Calculated properties

With DFT (r2SCAN), we obtain for Ag on Zr's site in monoclinic ZrO2 (P21/c) (net spin 0 μB at charge -1 and 1 μB at charge -2) a configuration coordinate displacement ΔQ for the -1/-2 transition of 2.94 amu^½ Å and a largest atomic displacement between the -1 and -2 charge states of 0.24 Å. Calculations on the ligand transfer F* + Zn(CH3)2 → CH3* + ZnF(CH3), which hands CH3 to a top Al atom (originally bonded to 2 O and 2 F) on a-Al2O3 surface, F surface density 7.2 nm⁻² (1.11 nm^2 surface supercell) with rev-vdW-DF2//r²SCAN+rVV10 (remark: not checked against measurements; one patch of a glass that a learned potential made; the surface is metastable, as it has a lower form) yield an initial-state adsorption energy E_ads (negative values indicate binding) of -0.44 eV, a reaction energy from the separated reactants to the separated products of 0.66 eV, a reaction energy to the adsorbed products, referenced to the separated reactants, excluding desorption of -0.76 eV and a desorption energy (E_des) of the gas-phase product of 1.42 eV. Calculations on one impact of a neutral 50 eV Kr atom on HfO2(-111) (monoclinic, fluorinated, 18.3 F/nm²) (normal incidence, aim point 0.1 Å from the highest-lying Hf, line–atom distances 0.54 Å (F, 1.8 Å above top) and 0.10 Å (Hf, at top), 0 K slab) with r²SCAN molecular dynamics (remark: one trajectory, not a mean) yield an end-of-run kinetic energy of the non-escaping atoms at t = 455 fs of 9.97 eV, an end-of-run PE gain (after 455 fs) of 16.75 eV and an accumulated damping loss E_damp to the surrounding solid at the last time step (t = 455 fs) of 18.26 eV. With r²SCAN+rVV10, we obtain for the ligand transfer F* + AlH(CH3)2 → H* + AlF(CH3)2, which hands H to a top Si atom (originally bonded to 3 O and 1 F) on a-SiO2 surface, F surface density 4.1 nm⁻² (1.45 nm^2 surface supercell) (remark: not checked against measurements; one patch of a glass that a learned potential made; the surface is metastable, as it has a lower form) an initial-state adsorption energy E_ads (negative values indicate binding) of -0.70 eV, a reaction energy from the separated reactants to the separated products of -0.50 eV, a reaction energy to the adsorbed products, referenced to the separated reactants, excluding desorption of -0.77 eV and a desorption energy (E_des) of the gas-phase product of 0.28 eV. Calculations on the step in which adsorbed C2H5 and adsorbed O react to give adsorbed CH3CH and adsorbed OH on Ir(100) with rev-vdW-DF2 (remark: this method missed its lab check) yield an activation energy E_a (reference: reactants adsorbed separately) of 0.59 eV. Calculations on an O atom (of a hydroxyl; neighbours In at 2.15 Å (which has 6 O), In at 2.36 Å (6 O), In at 2.47 Å (6 O); H at 0.972 Å; 0.97 Å from the defect) at interstitial H (charge -1; as a hydroxyl; nearest metals In at 2.7 Å, In at 2.9 Å, Ga at 3.1 Å, Ga at 3.2 Å and In at 3.2 Å) in amorphous oxide with a metal composition of In:Ga:Zn = 1:2:1 with LAK ΔSCF on r²SCAN geometries (remark: a learned potential made the glass; metals trap two of the electrons, and in HSE06 such forms are almost never as stable as charge +1; includes a lasting rearrangement of the glass; without the cell's charged background, about 0.2 eV higher per unit of positive charge) yield a ΔBE(O 1s) relative to the O mean in the defect-free film of 1.21 eV. Calculations on the reaction WCl6* + Si* → WCl5* + SiCl* on Si-terminated tetragonal WSi2(112) precovered with 14.5 Si per nm² (cell cross-section 1.24 nm^2) with RPBE//rev-vdW-DF2 (remark: this method puts whole depositions too far uphill; the layer rearranges into a lower form than its reference; an adsorbed state may be short-lived; the surface itself rearranges; the search may have missed a lower arrangement of the layer) yield a ΔE of reaction with adsorbates at infinite separation of -0.97 eV. With hybrid DFT (HSE06), we obtain for interstitial O near the interface of amorphous HfO2 on amorphous Al2O3 (5.1 Å into the amorphous Al2O3 from interface 2, bonded to 2 O at charge +2, bonded to 3 Al at charge -2, Fermi level at the VBM of amorphous HfO2, against O2 molecules) (remark: one site in one model; the defect moves or rebonds away from this site; not checked against measurements) an E^f (q = 0) of 1.09 eV and an E^f (q = -1) of 3.16 eV. Calculations on chlorine incorporated on the oxygen sublattice next to iron incorporated on the gallium sublattice (ClO–FeGa) in β-Ga2O3 (charge +1, spin 5/2, on the O site with 3 Ga at a mean 1.91 Å and the Ga site with 6 O at a mean 2.00 Å, about C1 symmetry, nucleus: Fe with 5 O at 1.93 to 2.13 Å and 1 Cl at 2.40 Å, part of the defect and with the most spin) with r²SCAN on HSE06 geometries (remark: transition-metal guests' couplings missed their lab check; the orbital term is left out, and may be large) yield a ⁵⁷Fe isotropic HFC constant of -16.1 MHz and an anisotropic ⁵⁷Fe hyperfine coupling constant b (A∥ = a + 2b) of -0.10 MHz. Calculations on in-plane Te_Se + V_Se pair in a suspended 2H-WSe2 monolayer with rev-vdW-DF2 (remark: not checked against measurements) yield a neutral-defect formation energy with μ_Te and μ_Se from solid Te and solid Se of 3.47 eV. With r²SCAN+rVV10//rev-vdW-DF2, we obtain for Al(MeCp)I2 adsorbed on Al-terminated D023-ZrAl3(110) (remark: the same calculation in rev-vdW-DF2 missed its lab check on binding energies; some starts fell apart, so it may be short-lived) an adsorption Gibbs free energy ΔG_ads(T, p) at T = 200 °C and p = 10 Pa, harmonic approximation of -1.04 eV, an adsorption Gibbs free energy ΔG_ads(T, p) at T = 300 °C and p = 10 Pa, harmonic approximation of -0.75 eV and an adsorption Gibbs free energy ΔG_ads(T, p) at T = 400 °C and p = 10 Pa, harmonic approximation of -0.47 eV. Calculations on MoCl5 adsorbed on Si-terminated Mo3Si(110) precovered with 5.9 CH3 per nm² (1.35 nm² cell) with rev-vdW-DF2 (remark: the layer rearranges into a higher form than its reference, and a lower one may exist) yield a shortest Mo–Si bond length between adsorbate and surface of 2.38 Å, a shortest Mo(adsorbate)–Mo(surface) bond length of 2.94 Å, a shortest Cl–Mo bond length between adsorbate and surface of 2.43 Å, a shortest Cl–Si bond length between adsorbate and surface of 2.58 Å and a largest Mo-Cl bond length inside the adsorbate of 2.43 Å. With hybrid DFT (HSE06), we obtain for substitutional C on an O site near the amorphous Al2O3/amorphous InGaZnO4 interface (0.1 Å into the a-InGaZnO4 from interface 2) (remark: one site in one model; a metastable level; the glass itself may hold the carrier; this method missed its lab check) a (+1/0) charge transition level above the VBM of amorphous InGaZnO4 of 2.11 eV. Calculations on an O atom (bonded to 2 Ga and 2 Zn at 1.88 to 2.13 Å) in amorphous oxide with a metal composition of In:Ga:Zn = 1:3:6 (quenched sample no. 6, free of defects) with LAK on r²SCAN geometries (remark: such values missed their lab check; a learned potential made the glass) yield a ¹⁷O C_Q of -3.76 MHz. Calculations on an O atom (neighbours Zn at 1.91 Å (which has 4 O), In at 2.09 Å (5 O), In at 2.21 Å (5 O), In at 2.46 Å (5 O); 2.91 Å from the defect) at an O vacancy holding one H (charge +1; as H on metal; the missing O was bonded to 3 In and 2 Zn; nearest metals Zn at 1.9 Å, In at 2.1 Å, In at 2.5 Å, In at 2.7 Å and Zn at 2.7 Å) in indium zinc oxide (amorphous, 1 In per 2 Zn) with r²SCAN ΔSCF (remark: not checked against measurements; a learned potential made the glass; without the cell's charged background, about 0.2 eV higher per unit of positive charge) yield a ΔBE(O 1s) relative to the O mean in the defect-free film of 0.10 eV. Calculations on the conversion of surface-bound RhCl(PF3)2 and BH2 into surface-bound Rh(PF3)2 and BH2Cl on Rh(211) with harmonic transition-state theory on rev-vdW-DF2 (remark: this method missed its lab check on barriers; the barrier may be far too high, as the path may not begin at the reactant's lowest pose; the path may not begin at the reactant's pose; no saddle, as the path falls straight to the products) yield a log10 of the reverse rate coefficient in s⁻¹ per surface site at 300 °C, for unit coverages of the reacting species of 6.8. Calculations on the gas-phase dissociative ionization e⁻ + Mo(NtBu)(OH) → Mo(OH)⁺ + NtBu + 2 e⁻ with CCSD(T)//ωB97X-D3(BJ) (remark: not checked against measurements; a large triples correction) yield a 0 K thermochemical threshold energy of 12.78 eV. With hybrid DFT (HSE06), we obtain for polar orthorhombic (Pca21) Hf0.5Zr0.5O2 with Gd on 12.5% of the cation sites and F on 6.25% of the anion sites (stress-free, one quasi-random Hf14Zr14Gd4O60F4 cell) (remark: not checked against measurements) an a-axis lattice parameter of 5.300 Å, a b lattice parameter of 5.099 Å and a lattice parameter c of 5.140 Å. With one-shot HSE06 on r²SCAN+rVV10 orbitals and geometries, we obtain for a vacuum-separated Hf0.5Zr0.5O2 (101) slab containing 6 cation planes and constructed from the tetragonal structure (space group P42/nmc) (hkl in the 3.6 × 3.6 × 5.2 Å setting, alternating-plane Hf/Zr ordering, unpassivated, 1 Zn-substituted Hf sites and 1 O vacancy per 45 Å² cell, dopants in the first cation layer from the surface) (remark: not checked against measurements; the doped film is only metastable) an incorporation energy of Zn from wurtzite ZnO, with monoclinic HfO2 as by-product of 0.226 eV per Zn. Calculations on Sb migration by the vacancy mechanism in CoSi2 (Fm-3m) (on Si's site, paired with a vacancy of Si) with RPBE on r²SCAN geometries (remark: the same calculation in r2SCAN missed its lab check; an upper bound) yield an E_a for diffusion at constant c_v of 1.24 eV. Calculations on a single interstitial Ge atom in a-La2O3 (E_F = E_g/2 above the VBM) with HSE06 on r²SCAN geometries (remark: not checked against measurements; a learned potential made the glass; this method may prefer other sites) yield a lowest-energy charge state of 2 e. With hybrid DFT (HSE06), we obtain for carbon incorporated on the arsenic sublattice next to the arsenic vacancy (CAs–VAs) in GaAs (charge -1, spin 1/2, about C1 symmetry, nucleus: Ga with 3 As at 2.50 to 2.61 Å and 1 Ga at 2.84 Å, 3.56 Å from the atom with the most spin) (remark: this charge is never the stable one) an atomic spin population (Voronoi partitioning) of 0.049 electrons, a l = 0 projected spin population in the atom's PAW sphere of 0.017 electrons, an integrated p spin density inside the atomic PAW sphere of 0.011 electrons and a d-projected spin magnetization within the atom's PAW sphere of 0.007 electrons. Calculations on diamond(100) slab with O surface coverage of 7.9 atoms per square nanometre, built from the bare (2×1) surface with symmetric dimers (1.01 nm^2 surface supercell) with HSE06//r²SCAN+rVV10 (remark: a rebuilt layer, which a real surface needn't reach; r2SCAN+rVV10 missed its lab check on level shifts; r2SCAN+rVV10's magnetism here may be an artefact) yield a ΔE_vac vs. the unmodified surface (referenced to the potential deep in the slab) of 1.95 eV. Calculations on an O atom (bonded to 2 In, 1 Ga and 1 Zn at 1.82 to 2.40 Å) in amorphous oxide with a metal composition of In:Ga:Zn = 2:1:2 (quenched sample no. 7, free of defects) with r²SCAN with semicore states (remark: such values missed their lab check; a learned potential made the glass) yield a ¹⁷O C_Q of -3.17 MHz.